DFT results

Q: What does r²SCAN give for Sc12MgAl3 in P4/mmm?
A: The number of electrons per f.u. not assigned to any atom is 0.84.